Calculated properties

beta-Si3N4, As substituting for N (AsN), nitrogen site having 3 silicon neighbours, mean distance 1.74 Å, excess of spin-up over spin-down worth 1 μB at charge -1 and 0 μB at charge -2, charge -2 relaxed to a metastable form by r²SCAN (remark: one charge is never the lowest (negative U); such energies were too low in their lab check) => Franck-Condon photoionization energy for electron release from charge -2 2.35 eV, vertical emission energy for radiative capture of a hole by the defect in charge state -2 2.64 eV
monoclinic HfO2, Lu substituting for Hf (LuHf), net magnetization 2 μB (q = +1), 1 μB (q = 0) by HSE (remark: the same atoms are lower as another defect; the host also self-traps holes; such energies were too low in their lab check) => vertical absorption energy for exciting a valence band electron to the defect at charge +1 1.30 eV
InGaZnO4 (P2/m), P on O's site, with its cations ordered, on the O site with 3 In + 1 Zn neighbours at a mean 2.12 Å, net spin 0 μB at charge +7 and 1 μB at charge +6, in a metastable form at charge +6 by HSE (remark: it has rearranged away from the named sites; one charge is never the lowest (negative U); an unsure charge correction; such energies were too low in their lab check) => Franck-Condon photoionization energy for electron release from charge +6 2.41 eV, vertical emission energy for radiative capture of a hole by the defect in charge state +6 0.61 eV
alpha-quartz SiO2 (P3_221), Fe substituting for Si (FeSi), net magnetization 5 μB (q = -1), 4 μB (q = -2) by r²SCAN (remark: such energies were too low in their lab check) => Franck-Condon photoionization energy for electron release from charge -2 1.33 eV, vertical emission energy for radiative capture of a hole by the defect in charge state -2 5.28 eV
diamond cubic Si, complex of substitutional Se and H at an interstitial site (Se_Si–H_i), net magnetization 0 μB (q = +1), 1 μB (q = 0) by HISS (remark: depends on the cell's size; such values missed their lab check) => Franck-Condon photoionization energy for electron release from charge 0 0.06 eV, vertical emission energy for radiative capture of a hole by the defect in charge state 0 1.36 eV, vertical absorption energy for exciting a valence band electron to the defect at charge +1 1.42 eV
beta-Ga2O3 (C2/m), Cr on Ga's site, on the Ga site with 6 O neighbours at a mean 2.00 Å, net spin 1 μB at charge +2 and 2 μB at charge +1, in a metastable form at charge +2 by HSE (remark: may be a broken-symmetry spin state; the host also self-traps holes; such energies were too low in their lab check) => vertical absorption energy for exciting a valence band electron to the defect at charge +2 1.56 eV
wurtzite GaN (P63mc), Nb on Ga's site, net spin 1 μB at charge +1 and 2 μB at charge 0 by DD-r²SCAN (remark: such values missed their lab check) => Franck-Condon photoionization energy for electron release from charge 0 1.17 eV, vertical emission energy for radiative capture of a hole by the defect in charge state 0 2.52 eV